Computed values

At the LDA level, the ordered Sb2Te2.5Se0.5 (0 1 0) surface (space group Cm) (4.2 Å film) shows an EA of 3.70 eV.
According to PBEsol, the MnCoSi (1 0 0) surface (space group Pnma) (11.2 Å film) has a near-Fermi-level density of states (DOS, window half-width ≈ 0.2 eV) of 0.646 states/eV per atom, a spin polarization near the Fermi level of -13.54 % and a maximum spin magnetic moment on a single atom of 3.273 Bohr magnetons.
At the vdW-DF-C09 level, the (100) surface of HfZrAs4 (space group Pmn21) (3.7 Å film) (remark: doubtful) shows a near-Fermi-level density of states (DOS, window half-width ≈ 0.2 eV) of 0.224 states/eV per atom.
At the PBEsol level, a neutral O vacancy in HfO2 (space group P42/nmc) (24-atom cell) shows a calculated largest Eg near the Fermi energy of 2.784 eV and a calculated HOMO-LUMO gap of 1.358 eV. In the lab, undoped HfO2 (phase not stated) shows a band gap of 5.6 eV.
According to r2SCAN, Ba3Pb2Ge7 (space group C2/m) (remark: doubtful: the cell and its end members may not have kept one structure) has a ΔH_mix relative to BaPb3 (R-3m) and BaGe3 (R-3m) of 73.02 meV per atom.
According to PBEsol, a (110) slab of Zr2PtCu (about 9 Å thick) has a calculated VBM–CBM gap of 0.00 eV.
According to PBEsol, a two-dimensional crystal of silicon monoarsenide has a valence band maximum below the vacuum level of 5.34 eV.
According to PBEsol, the (100) surface of Ba3LaAs2 (space group Immm) (4.7 Å film) has a work function φ of 2.27 eV.